First-principles data

Q: What does r²SCAN+rVV10 give for a surface Al atom (bonded to 6 Ru and Al, and to N of the adsorbate; level with the adsorbate-free surface's top heavy atom) beside reacted NF3 (split into N (on Al and Ru) and 3 × F (on Al and Ru)) on clean RuAl(110) slab (1.00 nm⁻² coverage) (remark: other products may be lower)?
A: The shortest bond length Al-Ru is 2.54 Å, the longest bond length Al-Ru is 2.71 Å, the bond length Al-Al is 2.84 Å and the bond length Al-N (to the adsorbate) is 2.04 Å.